the (0 1 0) VAgK<sub>2</sub>S<sub>4</sub> surface [Fddd] (16.1 Å film) was studied in HSE, where its calculated minimum direct energy gap equals 1.883 eV. the (1 0 0) Zn<sub>3</sub>Cd<sub>2</sub>S<sub>3</sub>Se<sub>2</sub> surface [Imm2] (4.0 Å film) was studied in GGA-PBEsol, where its calculated minimum direct energy gap equals 2.210 eV.